## Si(OCH3)4 + SiH4 → CH3OSi(OCH3)(SiH3)OCH3 + CH3OH (silylation, gas phase)
PBE0-D3(BJ)//ωB97X-D3(BJ) results
remark: not checked against measurements
activation enthalpy at 298 K relative to the separated reactants on the singlet surface: 233.8 kJ/mol

## gas-phase reaction Al(CH3CH(CH2)CH3)2(iPr-amd) → Al(CH3CH(CH2)CH3)(iPr-amd)(CH3) + CH3CHCH2, iPr-amd: N,N'-diisopropylacetamidinate
r2SCAN+rVV10//PBE0-D3(BJ) results
remark: the same calculation in ωB97M-V missed its lab check on main-group barriers
Eyring activation enthalpy at 298 K (single step): 214.1 kJ/mol

## gas-phase reaction HfCpCl3 + Si(OH)(CH3)(OSiH3)2 → Hf(OSi(CH3)(OSiH3)2)CpCl2 + HCl, second reactant: a molecular model of a silanol beside a methyl; surface modeled: a low-k organosilicate
PBE0-D3(BJ)//ωB97X-D3(BJ) results
remark: not checked against measurements; the saddle lies below the separated products
activation enthalpy at 298 K relative to the separated reactants on the singlet surface: -12.2 kJ/mol

## ScBr3 + Si2H6 → Sc(SiH3)Br2 + SiH3Br (silylation, gas phase)
CCSD(T)//ωB97X-D3(BJ) results
remark: not checked against measurements; the saddle lies below the separated products; its basis overbinds saddles with such heavy atoms, so the barrier is probably too low
activation enthalpy at 298 K relative to the separated reactants on the singlet surface: 95.2 kJ/mol